## Rh4ZnB3 (Pmmm, #47)
r2SCAN results
permittivity at 633 nm (ε1): 1.3
permittivity at 633 nm (ε2): 15

## Sr3Ge2O7 (I4/mmm)
HSE06 results
calculated least direct gap: 3.94 eV
calculated band gap with spin-orbit coupling: 3.38 eV

## PdSeICl (P-1, #2)
r²SCAN+rVV10 results
energy above hull: 31 meV/atom
cohesive energy: 2.87 eV/atom
density: 5.41 g/cm³
formation energy with spin-orbit coupling: -0.388 eV/atom

## Li5InCl8 (F-43m, #216)
r2SCAN results
electron effective mass: 0.46 electron masses

## K2MoCl4F2 (P-1, #2)
r²SCAN+U results
energy above hull: 10 meV/atom
density: 2.82 g/cm³

## CsCdCmTe3 (Cmcm, #63)
r²SCAN+rVV10 results
volume: 37.7 Å³ per atom

## MoMn3Pd12 (P4/mmm, #123)
r²SCAN + SOC results
orbital moments (spins along c, Mo): -0.006 μB
orbital moments (spins along a, Mo): -0.001 μB

## In4Ga5Sn (P4/nmm, #129)
r2SCAN results
field gradient Vzz (In): 3.52 ×10²¹ V/m²
field gradient's asymmetry (In): 0.61
quadrupole coupling size (In): 65.7 MHz
highest NQR line (In): 10.6 MHz
field gradient Vzz (Sn): 0.12 ×10²¹ V/m²
field gradient's asymmetry (Sn): 0.04

## LaIrPtSi2 (P4/nmm, #129)
r2SCAN results
elastic constant (C11): 289 GPa
elastic constant (C12): 108 GPa
elastic constant (C13): 115 GPa
elastic constant (C33): 242 GPa
elastic constant (C44): 95.7 GPa
elastic constant (C66): 87.5 GPa

## CsRb3K4I8 (R-3m)
r²SCAN+rVV10 results
nearest neighbours (K–I): 3.47 Å
nearest neighbours (Rb–I): 3.66 Å
nearest neighbours (Cs–I): 3.73 Å

## CsNaPtBr6 (P312)
r²SCAN+rVV10 results
formation energy: -1.02 eV per atom

## Na2IrH5 (Pnma, #62)
r2SCAN results
nearest neighbours (Ir–H): 1.61 Å
nearest neighbours (Na–H): 2.33 Å

## Ca3Cu3Al8 (C2/m, #12)
r2SCAN results
electrons per atom (filled shells, Cu 3d): 9.7
band centre from the Fermi level (filled shells, Cu 3d): -3.54 eV
electrons per atom (filled shells, Al 3p): 2.5
band centre from the Fermi level (filled shells, Al 3p): -2.97 eV

## Rh2PdSn2 (P4/mbm, #127)
r2SCAN results
mean Bader charge (Rh): -0.59 e
mean Bader charge (Pd): -0.24 e
mean Bader charge (Sn): 0.71 e

## YMg2SnN (P4/mmm, #123), 119Sn Mössbauer spectrum
r2SCAN results
isomer shift against CaSnO3 or SnO2 (Sn): 1.76 mm/s
quadrupole splitting (Sn): -0.71 mm/s
field gradient Vzz (Sn): 8.54 ×10²¹ V/m²
field gradient's asymmetry (Sn): 0.00

## Na3Y2PuO6 (C2/m)
HSE06 results
calculated least direct gap: 2.95 eV

## Ba3TeO4Br2 (Amm2, #38)
r²SCAN+rVV10 results
formation energy: -2.48 eV per atom

## Ba2TeS (R3m, #160)
r²SCAN+rVV10 results
electron mass (in the ab plane): 0.54 m_e
electron mass (along c): 0.60 m_e

## ZnCN3H6I3 (P1, #1)
r²SCAN+rVV10 results
mean Bader charge (Zn): 0.81 e
mean Bader charge (C): 1.88 e
mean Bader charge (N): -1.31 e
mean Bader charge (H): 0.47 e
mean Bader charge (I): -0.53 e

## C19H16N4S (P-1)
r²SCAN+rVV10 results
energy above hull: 228 meV/atom
cohesive energy: 5.12 eV/atom
density: 1.45 g/cm³

## W3MoSe8 (P-6m2, #187)
r²SCAN+rVV10 results
bulk modulus: 52 GPa

## Ca3YbN2I2 (P3m1, #156)
r²SCAN shifted to the HSE06 gap results
refractive index at long wavelengths: 2.39
electronic permittivity: 5.72
refractive index at 589 nm: 2.50
birefringence at long wavelengths: 0.013
birefringence at 589 nm: 0.375
onset of direct absorption at 1 per μm: 1.80 eV

## Pd4AuB (C2/c, #15)
r2SCAN results
states at Fermi level with spin-orbit coupling: 0.31 per eV per atom

## HfZrFe2 (Fm-3m)
r2SCAN results
wavelength (dip in reflectance): 450 nm
reflectance (dip in reflectance): 50 %

## La3AcCu2O8 (P4mm, #99)
r2SCAN results
nearest neighbours (Cu–O): 2.01 Å
nearest neighbours (La–O): 2.37 Å
nearest neighbours (Ac–O): 2.44 Å

## Cs2TaNiS4 (Fddd, #70)
r²SCAN+rVV10 results
volume: 29.6 Å³ per atom

## C15H11Cl2NOS (P-1, #2)
r²SCAN+rVV10 results
formation energy: -0.09 eV per atom

## Ti3Ni4Al2 (P-3m1, #164)
r2SCAN results
bulk modulus: 165 GPa

## GdHS (P63/mmc, #194)
r2SCAN results
nearest neighbours (Gd–H): 2.20 Å
nearest neighbours (Gd–S): 2.89 Å

## C7H3Cl2N (C2/m, #12)
r²SCAN+rVV10 results
electron effective mass: 5.30 electron masses

## Fr4PoSe (P4/mmm, #123)
r²SCAN+rVV10 results
electrons per atom (filled shells, Po 6p): 5.3
band centre from the valence band top (filled shells, Po 6p): -0.34 eV
electrons per atom (filled shells, Se 4p): 5.4
band centre from the valence band top (filled shells, Se 4p): -0.39 eV

## ZnHfF6 (R-3, #148)
r2SCAN results
nearest neighbours (Hf–F): 2.00 Å
nearest neighbours (Zn–F): 2.02 Å